According to MACE-MPA-0 (machine-learned potential), ordered HgSe₀.₄Te₀.₆ (Imm2, No. 44) has a cell volume per atom of 34.7 Å³ per atom.

According to PET-OMAD-S (machine-learned potential), Sn₃P₂Se₆ (P3̄, No. 147) has a cell volume per atom of 26.3 Å³ per atom.

At the DFT-r2SCAN level, CuAg₄ (C2/c, No. 15) shows a cell volume per atom of 16.2 Å³ per atom.

At the r2SCAN+SOC level, Cu₄BaP₂ (C2/m, No. 12) shows a cell volume per atom of 17.3 Å³ per atom.